DFT results

Within HSE, Gd replacing Ba (Gd_Ba) in cubic perovskite NbBaO3 (1 of 8 replaced) (remark: doubtful) is found to have a near-E_F spin polarization of 5.24 % and a total magnetic moment per cell of 6.741 μ_B.

A (110) film of TiZrMg2 (thickness ≈ 8 Å, Li substituted for the outermost Mg) was studied in GGA-PBEsol, where its near-E_F spin polarization equals 0.89 % and its maximum local spin moment equals 0.738 μ_B.

The (11-20) surface of FePt2 (P63/mmc) (8.6 Å film) was studied in HSE (remark: doubtful), where its near-E_F spin polarization equals -28.05 %.

Within r²SCAN, the (111) face of cubic Ga6FeY2 (Fm-3m) (4.9 Å slab) (remark: doubtful) is found to have a near-E_F spin polarization of 39.95 %.

The (100) face of tetragonal MnSc2Ge2 (P4/mbm) (6.5 Å slab) was studied in HISS (remark: not the ground state; doubtful), where its near-E_F spin polarization equals 49.41 %.

Within DFT-LDA, the (101) face of tetragonal Ni4Ir (I4/m) (9.0 Å slab) (remark: doubtful: the smearing may have much effect on the result) is found to have a near-E_F spin polarization of -8.77 % and a maximum local spin moment of 0.260 μ_B.

The (100) surface of Mn2Hg5 (P4/mbm) (4.9 Å film) was studied in r²SCAN (remark: doubtful), where its near-E_F spin polarization equals -35.94 %.

The (100) face of C38-type AlMnGe (3.8 Å slab) was studied in GGA-PBEsol (remark: doubtful), where its near-E_F spin polarization equals -43.61 %.

Pd replacing Co (Pd_Co) in full-Heusler GaMnCo2 (1 of 16 replaced) was studied in GGA-PBEsol, where its near-E_F spin polarization equals 57.37 %, its total magnetic moment per cell equals 33.55 μ_B and its maximum local spin moment equals 2.756 μ_B.

Ni substituting for Co in ThCr2Si2-type LaCo2P2 (I4/mmm) (25% Ni) was studied in GGA-PBEsol (remark: doubtful: the average over energy may be far from the value at the Fermi level itself, and can even change the other way), where its near-E_F spin polarization equals 3.29 %.

A neutral F vacancy (V_F) in cubic OsRb2F6 (Fm-3m) (calculated in a cell of 36 atoms) was studied in r²SCAN+D3(BJ)-ATM, where its near-E_F spin polarization equals -99.96 %, its total magnetic moment per cell equals 9 μ_B and its maximum local spin moment equals 1.676 μ_B.

The (100) face of monoclinic AuPd8Fe2 (C2/m) (13.2 Å slab) was studied in HSE12 (remark: doubtful), where its near-E_F spin polarization equals -30.66 %.

Within LDA (VWN), a sheet of monoclinic AlMnTe4 (P2/m) (2 monolayers) is found to have a near-E_F spin polarization of 5.70 % and a maximum local spin moment of 3.009 μ_B.

The (11-20) face of hexagonal Ni2PdCo3 (P-6m2) (5.1 Å slab) was studied in vdW-DF2 (remark: doubtful), where its near-E_F spin polarization equals -80.13 %.

The (111) face of cubic Ni8N (Fm-3m) (4.1 Å slab) was studied in optPBE-vdW (remark: doubtful), where its near-E_F spin polarization equals -48.20 % and its maximum local spin moment equals 0.637 μ_B.

Within r²SCAN+rVV10, Sb replacing S (Sb_S) (next to 1 Cu and 3 Ti) in rhombohedral CrTi3Cu2S8 (R-3m) (1 of 16 replaced) (remark: not the ground state; doubtful) is found to have a near-E_F spin polarization of 3.05 % and a total magnetic moment per cell of 5.856 μ_B.